UBe13 (Fm-3c): calculated and measured properties

Plasma energy: calculated: r2SCAN 2.29 eV | expt.: 5.9 eV (free-carrier plasma energy, reflectivity)
Formation energy: calculated: r2SCAN -0.122 eV/atom | expt.: -163.6 kJ/mol, or -0.1211 eV/atom (formation enthalpy, single crystal, 298.15 K, acid solution calorimetry); -39.3 kcal/mol, or -0.122 eV/atom (formation enthalpy, 298 K, solution calorimetry); -39 kcal/mol, or -0.121 eV/atom (formation enthalpy, 298 K)
Bulk modulus: calculated: r2SCAN 115 GPa | expt.: 93 GPa (cubic, adiabatic, approximate); 108 GPa (298 K, diamond-anvil X-ray diffraction)